MgHgZn₂Te₂Se₂ (space group C2, #5) / GGA-PBEsol (remark: doubtful) / average high-frequency dielectric constant: 8.511 / direction-averaged n(0): 2.917
Mg₄ZnSe₅ (space group R3m, #160) / r²SCAN / average electron effective mass: 0.20 m_0
YOs₂Si₂ (space group I4/mmm, #139) / LDA+U+SOC / mean density of states in a window of roughly ±0.4 eV centred on EF: 0.573 states/eV per atom
NiAu2In (space group P4/mmm) / PBEsol+DMFT / calculated bandgap energy: 0.00 eV